vacant N site near the interface of SiO2 on Si3N4, a-Si3N4 side, 0.3 Å from interface 2, site with 3 Si nearest neighbors
functional: r2SCAN meta-GGA
remark: one site in one model; a metastable level in HSE06; the same calculation in HSE06 missed its lab check
(+1/0) charge transition level above the a-Si3N4 VBM: 2.61 eV
(0/-1) charge transition level above the a-Si3N4 VBM: 1.45 eV